1. (10-10) TiPdGe surface (P-62m, #189), d_slab = 15.1 Å: vdW-DF-cx density of states within about 0.2 eV of the Fermi level 0.719 states/eV per atom
2. C54 TiGe2 (Fddd), (100) surface, 8.7 Å film: WC density of states within about 0.2 eV of the Fermi level 0.634 states/eV per atom